Cu-In-Sn compound CuInSn in P2_1/m; HSE06 hybrid DFT; DOS within ~0.2 eV of EF 0.245 states/eV per atom
Co-Ni-Al compound Co2NiAl3 in C2/m; DFT-LDA; DOS within ~0.2 eV of EF 0.464 states/eV per atom
palladium silicide PdSi2 in I4/mcm; HSE06 hybrid DFT; DOS within ~0.2 eV of EF 0.293 states/eV per atom
β-Sn in I41/amd, +1.5% uniaxial strain along [100], other dimensions held; optB88-vdW; DOS within ~0.2 eV of EF 0.555 states/eV per atom; mean carrier speed at the Fermi energy 11.45 10⁵ m/s; total energy per atom referenced to zero strain 1.413 meV/atom; applied uniaxial stress (σ > 0 for tension) 0.862 GPa